First-principles data

* tetragonal La2SbTe3 (P4/nmm), neutral vacancy on the tellurium sublattice (VTe) (site 3 of 3), 24-atom host supercell: DFT (PBEsol) (remark: doubtful) D(E) averaged from about 0.4 eV below to about 0.4 eV above EF 0.284 states/eV per atom